crystal	symmetry	method	remark	formation energy [eV per atom]	observed
Hf2GaN (hafnium gallium nitride)	P63/mmc	r²SCAN	-	-1.2	-
Hf-Pd-Zn compound HfPd3Zn2	P4/mmm	r²SCAN	-	-0.6	-
cubic antiperovskite PdCu3N	-	PBEsol	-	0.1	-
Ba2SrCdS4 (barium strontium cadmium sulfide)	Cmmm	PBEsol	-	-1.6	-
BaSrAg2PAs	Imm2	PET-OMat-S (machine-learned potential)	-	-0.8	-
Ti-Ru compound Ti3Ru	P4/mmm	SCAN	-	-0.4	-
K4Na2AsBi	P-6m2	SevenNet-l3i5 (machine-learned potential)	-	-0.4	-
HfTaW4C4 (hafnium tantalum tungsten carbide)	P2/m	r²SCAN	-	-0.4	-
Cs2SI4	I4/mmm	HSE06	-	-0.9	-
AlScCu2O2Te2	P4mm	HSE06	-	-1.4	-
Na2Ba2BiSb (sodium barium bismuth antimonide)	P-4m2	PBEsol	-	-0.7	-
Be2Mg2SeTe3	P-4m2	MACE-MPA-0+D3(BJ) (machine-learned potential)	-	-0.6	-
RbLiCdTe2	I-4m2	rSCAN	doubtful: it includes the strain energy of another functional's geometry	-1.0	-
CdZn5Te6 (cadmium zinc telluride)	R3m	r²SCAN	-	-0.6	-
MgZnCdSeTe2	C2	PBEsol	-	-0.6	-
PbHgSTe	Cm	vdW-DF3-opt2	-	-0.3	-
Sc2O3 (scandium oxide)	C2/m	LDA	-	-3.9	Sc2O3 (Ia-3): formation enthalpy -1908.7 kJ/mol, or -3.9565 eV/atom (298 K)
MgCd3SSe3	R3m	r²SCAN	-	-0.9	-
Fe-Pt-Ni compound Fe2Pt3Ni	C2/m	rev-vdW-DF2	doubtful: it includes the strain energy of another functional's geometry	-0.2	-
Sc2GaP (scandium gallium phosphide)	Cmcm	r2SCAN+SOC	doubtful: it includes the strain energy of another functional's geometry	-1.2	-
PbHg2ZnTe4 (lead mercury zinc telluride)	Pmm2	HSE06	-	-0.3	-
InGaAl2Sb4 (indium gallium aluminum antimonide)	Amm2	WC	doubtful: it includes the strain energy of another functional's geometry	-0.1	-
MgCu2ZrTe4 (magnesium copper zirconium telluride)	I-42m	r²SCAN	-	-0.6	-
Na2PtBr6 (sodium platinum bromide)	R-3	rVV10	-	-1.1	Na2PtBr6 (phase not stated): formation enthalpy -1.069 eV/atom (298 K)
KC2N2Br	C2/m	PET-MAD-S 1.6 (machine-learned potential)	-	0.0	-
Nb3Cu2	I4/mmm	HSE06	doubtful: it includes the strain energy of another functional's geometry	0.0	-
Sr-Ca-Sn compound SrCaSn	Pnma	LDA	-	-0.8	-
MgCN2	R-3m	RPA@r2SCAN	-	-0.7	formation enthalpy -60.3 kcal/mol (298 K)
Pt3Se6S2	P1	LAK	doubtful: it includes the strain energy of another functional's geometry	-0.1	-
La4Ga4O4Se3S5	Pm	PBEsol	-	-1.9	-
LiY2AuO2Te2	P-4m2	r²SCAN	-	-2.2	-
SrMgO2	I41/amd	SOGGA11	-	-2.0	-